Computed values

| formula | symmetry | system | method | remark | result |
|---|---|---|---|---|---|
| AbC/AbC-stacked HfSSe over HfSe2 (S, Hf and Se planes from the bottom up) | - | atomic planes listed from the bottom, A/B/C for anions, layers strained to share one in-plane unit cell | rev-vdW-DF2 | not checked against measurements | valence-band maximum (VBM) vs. vacuum above the slab -5.593 eV; CBM vs. vacuum (top surface) -5.243 eV |
| β-Si3N4 | - | nearest-neighbor H_i–H_i pair, N↑ − N↓ equivalent to 1 μB at q = -1 and 0 μB at q = -2, higher-lying local minimum at q = -1 | r2SCAN | one charge is never the lowest (negative U); the pair isn't bound at some charges; from an extrapolated curve; such barriers missed their lab check, and real ones can be far lower | hole capture barrier E_b (classical, CCD, initial charge state q = -2) 0.88 eV |
| unsupported (001) nanosheet comprising 6 cationic layers of orthorhombic Pca21-ZrO2 | - | polar axis along c, 1×2 supercell (53 Å²) with 2 OH⁻ adsorbed on the positive surface and 2 H⁺ on the negative surface, 1 Ca substituting for Zr and 1 oxygen vacancy, dopants in the outermost cation layer of the positive polar surface | one-shot HSE06 on r2SCAN+rVV10 orbitals and geometries | the same calculation in r2SCAN+rVV10 missed its lab check; the doped film is only metastable; includes a rearrangement of a face with the dopants in the middle | E(Ca at site) − E(Ca at mid-film), negative if favorable -0.345 eV per Ca |
| C | Fd-3m | nearest-neighbor Be_C–Va_C pair, charge -2, spin 1, about C3v symmetry, nucleus: C with 4 C at 1.54 Å, 2.46 Å from the atom with the most spin, mean of 6 alike | PBEsol on HSE06 geometries | - | ¹³C Fermi contact term a 11.0 MHz; dipolar ¹³C hyperfine coupling constant T (A∥ = a_iso + 2T) 1.70 MHz; spin-up minus spin-down electron count in the atom's Voronoi cell 0.026 electrons |
| NbC | Fm-3m | F_i, competing low-energy geometry, F_C plus the kicked-out C in an off-lattice position, F coordination: 6 Nb + 4 C, d(F–nearest ideal C site) = 0.42 Å | RPBE on rescaled r2SCAN geometries | not checked against measurements | energy relative to the most stable r2SCAN site (F with 6 Nb and 4 C neighbors, host C displaced off the lattice sites) excluding zero-point energy 0.16 eV |
| Nb((CH3)3CN)(N(CH3)2)3 + N2H4 → Nb((CH3)3CNH)(N(CH3)2)3(NH2NH) addition channel in the gas phase | - | - | ωB97M-V//ωB97X-D3(BJ) | not checked against measurements | enthalpy of activation at 298 K (singlet pathway, from separated reactants) 70.4 kJ/mol |
| amorphous Al2O3 on amorphous SiO2 | - | Si atom (bonded to 1 H at 1.48 Å and 3 O at 1.58 to 1.66 Å; bonded to the added H; 0.2 Å into the amorphous Al2O3 from the interface) at an O vacancy with added 2 H (charge 0; 0.8 Å into the amorphous Al2O3 from the interface) in a stack | r2SCAN ΔSCF on HSE06 geometries | atoms' shifts narrowly missed their lab check; one small model of the interface; the frozen core made Si's shifts 12% too large in test molecules; includes this model's interface dipole | ΔE_B(Si 2p) referenced to the average line position inside the a-SiO2 layer without the defect -0.63 eV |
| hydroxylated monoclinic HfO2(-111), OH_t = 2.3 nm⁻² and OH_br = 2.3 nm⁻² (t = terminal, br = bridging) | - | etch step *Hf + *OH + HF(g) + HF(g) → *Hf-F + HF(g) + H2O(g) (HF turning OH into H2O, with a second HF as the proton's relay), 1.31 nm² surface cell | r2SCAN+rVV10 | - | zero-point energy correction to the reaction energy, from separated reactants to separated products 0.00 eV |